AuCu3-type LaPd₃ by PBE → formation energy -0.80 eV/atom
wurtzite indium mononitride by PBE+D4 (remark: doubtful: it includes the strain energy of another functional's geometry) → formation energy -0.04 eV/atom [observed: formation enthalpy -4.8 kcal/mol, or -0.104 eV/atom (298 K)]
SnSiGe2O8 (C2/m), C2/m order with 33% unlike pairs by MS2 (remark: doubtful: it includes the strain energy of another functional's geometry) → formation energy -1.88 eV/atom
Pb₃HfTi₂O₉ (Pmm2) by LDA → formation energy -2.76 eV/atom
BaZn₂B₂ (I4/mmm) by PET-OMat-S (machine-learned potential) → formation energy 0.41 eV/atom
SrCu₃Cr₄O₁₂ (Im3̄) by PBE+U → formation energy -1.88 eV/atom
BiFeO₃ (bismuth iron oxide) (R3m) by revTPSS → formation energy -1.23 eV/atom
Mn₄SeTe₃ (P6̄m2) by PBE → formation energy -0.22 eV/atom
Sn₃SSe₂ (Immm) by LDA → formation energy -0.41 eV/atom
TiVP (Pnma) by PBE → formation energy -1.09 eV/atom
Cs₂NbF₆ (P3̄m1) by revTPSS (remark: doubtful: it includes the strain energy of another functional's geometry) → formation energy -2.85 eV/atom
SrCd₂Sb₂ (P3̄m1) by SevenNet-l3i5 (machine-learned potential) → formation energy -0.51 eV/atom